Computed values

We ran DFT-PBEsol on Mg2NF (I41/amd) and found that its calculated E_g^dir is 2.266 eV.
When a Zn2GaPN4(100) slab (I-4) (4.5 Å film) is calculated with DFT-r2SCAN, the calculated E_g^dir is 1.361 eV.